Computed values

Formula, Symmetry, Functional, "Bandgap (r2SCAN, SOC not included) [eV]"
orthorhombic calcium tin telluride Ca3SnTe4, Cmmm, r²SCAN, 1.92
monoclinic C8H4ClN2OTl, P21/c, r²SCAN, 2.56